We ran RPBE//rev-vdW-DF2 on the reaction SiCl* → Cl* + Si* on Ni-terminated δ-Ni2Si(100) (axes b < a < c) precovered with 15.3 Si per nm² (1.05 nm² cell) (remark: the surface itself rearranges; the barrier may be too high, as the path starts above the reactants' lowest state) and found that its forward barrier E_a,fwd, referenced to the adsorbed reactant is 0.93 eV.

When the P63mc phase of InN incorporating 2.0×10²¹ Si atoms per cm³ in place of 6.25% of its In atoms (periodic array of neutral dopants, at the undoped r2SCAN lattice, no spin-orbit coupling) is calculated with HSE06 on r2SCAN geometries (remark: not checked against measurements), the Fermi energy E_F above the conduction-band minimum (CBM) is 2.057 eV.

When Ga_Al-Va_O in sapphire (alumina) (net spin 0 μB at charge +2 and 1 μB at charge +1, in a metastable form at charge +1) is calculated with r²SCAN (remark: one charge is never the lowest (negative U); such values missed their lab check), the lattice relaxation energy in charge state +2, starting from the relaxed structure of charge state +1 is 1.47 eV, the Huang-Rhys parameter for charge state +2, from the relaxed geometry of charge state +1 is 25, the effective phonon energy ħΩ in charge state +2, along the +2/+1 configuration coordinate is 49 meV, the lattice relaxation energy in charge state +1, starting from the relaxed structure of charge state +2 is 1.50 eV, the Huang-Rhys parameter for charge state +1, from the relaxed geometry of charge state +2 is 26 and the effective phonon energy ħΩ in charge state +1, along the +2/+1 configuration coordinate is 50 meV.

When an O atom (bonded to 1 Al at 1.91 Å, 1 Zn at 2.05 Å and 2 In at 2.17 to 2.28 Å; 2.5 Å from the defect's centre; 0.5 Å into the amorphous InGaZn4O7 from the interface) at interstitial O (charge -2; 0.6 Å into the amorphous Al2O3 from the interface) in a stack of amorphous InGaZn4O7 with an amorphous Al2O3 overlayer is calculated with r2SCAN ΔSCF on HSE06 geometries (remark: atoms' shifts narrowly missed their lab check; one small model of the interface; includes a wider rearrangement of the stack), the change in the same atom's O 1s binding energy on introducing the defect is -0.61 eV.

When zinc blende BeO with Mg on 50% of the cation sites (stress-free, one quasi-random Be24Mg24O48 cell) is calculated with r²SCAN (remark: not checked against measurements), the relative energy (wurtzite phase = 0) is 75.8 meV per formula unit.

When Er on Zn's site in ZnInGaO4 [R3m] (ordered model, charge +1, no free-carrier scattering, 1e20 defects/cm³) is calculated with HSE06 (partly with r2SCAN force constants) + T-matrix and Boltzmann transport (remark: the same calculation in r2SCAN missed its lab check on dopants that give free carriers; the real, disordered material conducts heat much less well), the average phonon-defect scattering rate at 1.5 THz due to the mass difference only is 2.2 ns⁻¹.

When a surface Ta atom (bonded to 5 N, and to O of the adsorbate; 0.4 Å below the adsorbate-free surface's top heavy atom; one of 2 alike) beside intact adsorbed O3 on distorted cubic TaN(100) without adsorbates (coverage 0.65 per nm²) is calculated with PBEsol ΔSCF on r2SCAN+rVV10 geometries (remark: its lab check passed, but had no case like this; the thin slab distorts; the surface is metastable, as it has a lower form; the slab is probably too thin, so it may be 0.4 eV off; at best metastable, as a reacted form is lower), the XPS chemical shift of Ta 4f7/2 from the substrate component is -0.12 eV.

We ran r²SCAN on Ir_Si in β-silicon carbide (net spin 0 μB at charge +1 and 1 μB at charge 0) (remark: such energies were too low in their lab check) and found that its vertical optical transition energy for electron ionization at q = 0 is 0.46 eV and its E_em for hole capture at q = 0 (vertical, if radiative) is 1.26 eV.

We ran transition-state theory with Eckart tunneling on r2SCAN-D4//ωB97X-D3(BJ) on the gas-phase protolysis Si(CH3)3(N(CH3)2) + CH3CH2OH → Si(CH3)2(N(CH3)2)(OCH2CH3) + CH4 (remark: the same calculation in ωB97M-V missed its lab check on rates) and found that its log10(k_∞/cm³ molecule⁻¹ s⁻¹) at 100 °C is -38.6, its log10(k_∞/cm³ molecule⁻¹ s⁻¹) at 200 °C is -33.8, its log10(k_∞/cm³ molecule⁻¹ s⁻¹) at 300 °C is -30.7 and its log10(k_∞/cm³ molecule⁻¹ s⁻¹) at 400 °C is -28.4.

We ran HSE06 ΔSCF on r2SCAN+rVV10 geometries on a Si atom (in F3Si; bonded to 3 F, and to O of the surface) of reacted SiF4 (split into F3Si (on O) and F (on In)) on bare bixbyite In2O3(111) (coverage 0.56 per nm²) (remark: not checked against measurements; other products may be lower) and found that its silicon 2p3/2 core-electron binding energy shift (ΔCEBE) from Si bonded to 4 F in gaseous SiF4 is -2.93 eV.

When O_N-Sc_Al in aluminum nitride (charge -1) is calculated with r²SCAN (remark: such values missed their lab check), the initial-state N 1s core-level binding energy shift relative to the pristine crystal for an atom 2.5 Å from the defect center is -1.02 eV, the initial-state N 1s core-level binding-energy shift relative to the perfect crystal, averaged over 2 atoms 2.9 Å from the defect center is -0.69 eV, the initial-state N 1s core-level binding-energy shift relative to the perfect crystal, averaged over 2 atoms 3.1 Å from the defect center is -0.92 eV, the initial-state N 1s core-level binding energy shift relative to the pristine crystal for an atom 3.4 Å from the defect center is -0.59 eV, the initial-state N 1s core-level binding-energy shift relative to the perfect crystal, averaged over 2 atoms 3.5 Å from the defect center is -0.23 eV and the initial-state N 1s core-level binding energy shift relative to the pristine crystal for an atom 4.5 Å from the defect center is -0.60 eV.

When cation-substituted wurtzite AlN with 25 Mg and 25 Zr atoms per 100 cation sites and the dopants filling whole columns normal to the basal plane (stress-free, Al24Mg12Zr12N48 cell, uniform polarization reversal through the layered hexagonal structure) is calculated with HSE06 on r2SCAN+rVV10 geometries, the theoretical energy band gap (at the transition state) is 2.67 eV.